DFT results

- Fe4WTeO12 (#65): DFT (PBEsol) mass density 6.959 g/cm^3, average nearest-neighbor distance 1.882 Å, cell parameter a 6.265 Å, b 6.346 Å, unit-cell parameter c 8.724 Å, ⟨dNN⟩ (W site, 6-fold coordination) 1.925 Å
- Mg6SeTe5 (#164): DFT (PBEsol) mass density 4.812 g/cm^3, average nearest-neighbor distance 2.907 Å, cell parameter a 4.125 Å, unit-cell parameter c 20.20 Å, ⟨dNN⟩ (Mg site, 6-fold coordination) 2.917 Å
- HfSn3O8 (#166): DFT (PBEsol) mass density 8.411 g/cm^3, average nearest-neighbor distance 2.181 Å, cell parameter a 3.539 Å, unit-cell parameter c 36.18 Å, ⟨dNN⟩ (Sn site, 8-fold coordination) 2.201 Å
- Tl3Cu5O4 (Cm): DFT (PBEsol) mass density 8.199 g/cm^3, average nearest-neighbor distance 1.965 Å, cell parameter a 6.275 Å, b 6.691 Å, unit-cell parameter c 9.800 Å, conventional-cell β 101.7 degrees
- RbSn2N3O12 (R-3): DFT (r2SCAN) mass density 4.631 g/cm^3, average nearest-neighbor distance 1.534 Å, cell parameter a 7.745 Å, unit-cell parameter c 23.06 Å, ⟨dNN⟩ (N site, 4-fold coordination) 1.379 Å
- HfO2 (#205): DFT (PBEsol) mass density 10.38 g/cm^3 [experiment: HfO2 (phase not stated): density 10.108 g/cm³ (X-ray diffraction)]
- rock-salt CaS (Fm-3m), +1.5% biaxial strain in the (001) plane: DFT (PBE) mass density 2.516 g/cm^3, average nearest-neighbor distance 2.838 Å, smallest first-neighbour distance of calcium 2.838 Å, longest Ca bond length in the first coordination shell 2.896 Å, strain perpendicular to the (001) plane -0.557 % [experiment: unstrained CaS (oldhamite, cubic, Fm-3m): density 2.58 g/cm³]
- normal spinel MgGa2O4: DFT (PBE) mass density 5.010 g/cm^3, average nearest-neighbor distance 2.000 Å, cell parameter a 8.452 Å, ⟨dNN⟩ (Mg site, 4-fold coordination) 1.991 Å [experiment: density 5.298 g/cm³ (spinel, X-ray density), a = 8.278 Å (spinel)]
- MgSe (#186): DFT (PBE) mass density 3.187 g/cm^3, average nearest-neighbor distance 2.594 Å, cell parameter a 4.246 Å, unit-cell parameter c 13.79 Å, ⟨dNN⟩ (Se site, 4-fold coordination) 2.595 Å [experiment: MgSe (rock salt, Fm-3m): density 4.21 g/cm³]
- epsilon-FeSi-type NiSi: DFT (PBE) mass density 6.248 g/cm^3, average nearest-neighbor distance 2.366 Å, cell parameter a 4.518 Å, ⟨dNN⟩ (Ni site, 13-fold coordination) 2.588 Å [experiment: NiSi (B31 (MnP type), Pnma): density 5.86 g/cm³]
- CuYS2 (#122): DFT (PBE) mass density 3.831 g/cm^3, average nearest-neighbor distance 2.431 Å, cell parameter a 5.562 Å, unit-cell parameter c 12.14 Å, ⟨dNN⟩ (Y site, 4-fold coordination) 2.608 Å
- Tl3Mg (#194): DFT-LDA mass density 10.50 g/cm^3, average nearest-neighbor distance 3.265 Å, cell parameter a 6.603 Å, unit-cell parameter c 5.339 Å, ⟨dNN⟩ (Mg site, 12-fold coordination) 3.285 Å
- Sc3SnC (#221): DFT (PBEsol) mass density 4.890 g/cm^3, average nearest-neighbor distance 2.428 Å, cell parameter a 4.484 Å, ⟨dNN⟩ (Sc site, 2-fold coordination) 2.242 Å [experiment: a = 4.516 Å (cubic antiperovskite)]
- BAs (#187): rev-vdW-DF2 mass density 3.886 g/cm^3, average nearest-neighbor distance 1.956 Å, cell parameter a 3.388 Å, unit-cell parameter c 7.370 Å, ⟨dNN⟩ (As site, 3-fold coordination) 1.956 Å [experiment: BAs (F-43m): density 5.22 g/cm³]
- TaWS3Se (#156): rev-vdW-DF2 mass density 7.755 g/cm^3, average nearest-neighbor distance 2.467 Å, cell parameter a 3.279 Å, unit-cell parameter c 12.42 Å, ⟨dNN⟩ (Ta site, 6-fold coordination) 2.467 Å
- Sc3GaO6 (#146): DFT (PBE) mass density 4.343 g/cm^3, average nearest-neighbor distance 2.029 Å, cell parameter a 5.297 Å, unit-cell parameter c 14.19 Å, ⟨dNN⟩ (Sc site, 6-fold coordination) 2.141 Å
- SnCdZn2O4 (#6): DFT (PBE) mass density 6.072 g/cm^3, average nearest-neighbor distance 2.058 Å, cell parameter a 5.690 Å, b 3.451 Å, unit-cell parameter c 5.963 Å, conventional-cell β 95.89 degrees
- WCoSi (Amm2): DFT (PBE) mass density 12.12 g/cm^3, average nearest-neighbor distance 2.424 Å, cell parameter a 7.567 Å, b 4.843 Å, unit-cell parameter c 8.097 Å, mean first-shell distance ⟨R⟩ for the Co site 2.467 Å
- WSeO6 (#99): DFT (r2SCAN) mass density 5.653 g/cm^3, average nearest-neighbor distance 1.710 Å, cell parameter a 5.037 Å, unit-cell parameter c 4.154 Å, ⟨dNN⟩ (Se site, 3-fold coordination) 1.701 Å
- B2 YAu (#221): DFT (PBE) mass density 10.15 g/cm^3, average nearest-neighbor distance 3.120 Å, cell parameter a 3.603 Å, ⟨dNN⟩ (Au site, 8-fold coordination) 3.120 Å [experiment: a = 3.559 Å (CsCl type, 298 K)]
- In5AlN6 (P31m): DFT-LDA mass density 6.691 g/cm^3, average nearest-neighbor distance 2.027 Å, cell parameter a 5.947 Å, unit-cell parameter c 5.552 Å, ⟨dNN⟩ (Al site, 4-fold coordination) 1.899 Å
- pyrochlore Lu2Ge2O7 (#227): DFT (PBE) mass density 8.348 g/cm^3, average nearest-neighbor distance 1.980 Å, cell parameter a 9.886 Å, ⟨dNN⟩ (Lu site, 2-fold coordination) 2.140 Å
- Si5C (#156): DFT (PBEsol) mass density 2.546 g/cm^3, average nearest-neighbor distance 2.125 Å, cell parameter a 3.571 Å, unit-cell parameter c 9.004 Å, mean first-shell distance ⟨R⟩ for the Si site 2.237 Å
- β-CoAl, +1% biaxial strain in the (001) plane: DFT (PBE) mass density 6.082 g/cm^3, average nearest-neighbor distance 2.479 Å, smallest first-neighbour distance of cobalt 2.479 Å, longest Co bond length in the first coordination shell 2.479 Å, strain perpendicular to the (001) plane -0.768 % [experiment: unstrained CoAl (B2, Pm-3m): density 6.14 g/cm³ (from lattice parameters)]
- Mn3B (#63): DFT (PBE) (remark: doubtful) mass density 7.829 g/cm^3, average nearest-neighbor distance 2.084 Å, cell parameter a 2.721 Å, b 8.268 Å, unit-cell parameter c 6.623 Å, ⟨dNN⟩ (Mn site, 2-fold coordination) 2.088 Å
- ordered Sc0.5Ga0.5N (#123): DFT (PBEsol) mass density 5.680 g/cm^3, average nearest-neighbor distance 2.179 Å, cell parameter a 3.082 Å, unit-cell parameter c 4.392 Å, ⟨dNN⟩ (Ga site, 6-fold coordination) 2.185 Å
- AgTe (#225): DFT (PBE) mass density 7.806 g/cm^3, average nearest-neighbor distance 2.926 Å, cell parameter a 5.852 Å, minimum nearest-neighbour distance for Ag 2.926 Å [experiment: AgTe (empressite, Pnma): density 7.61 g/cm³ (calculated from cell, X-ray)]
- LaTaO4 (#115): DFT (r2SCAN) mass density 8.477 g/cm^3, average nearest-neighbor distance 2.157 Å, cell parameter a 3.610 Å, unit-cell parameter c 5.768 Å, ⟨dNN⟩ (La site, 4-fold coordination) 2.291 Å
- HfSi7C8 (#156): DFT-LDA mass density 4.523 g/cm^3, average nearest-neighbor distance 1.896 Å, cell parameter a 3.110 Å, unit-cell parameter c 20.65 Å, ⟨dNN⟩ (Hf site, 4-fold coordination) 2.086 Å
- SnSiO4 (P63mc): DFT (PBEsol) mass density 2.603 g/cm^3, average nearest-neighbor distance 1.664 Å, cell parameter a 5.754 Å, unit-cell parameter c 9.379 Å, ⟨dNN⟩ (Sn site, 4-fold coordination) 1.906 Å
- AuCuO (#67), at 1.5 GPa: DFT-LDA mass density 10.81 g/cm^3, average nearest-neighbor distance 1.876 Å, smallest first-neighbour distance of oxygen 1.806 Å, volume change -1.214 %
- AgGaSeTe (P3m1): DFT (PBEsol) mass density 5.798 g/cm^3, average nearest-neighbor distance 2.488 Å, cell parameter a 4.270 Å, unit-cell parameter c 6.969 Å, ⟨dNN⟩ (Ag site, 4-fold coordination) 2.614 Å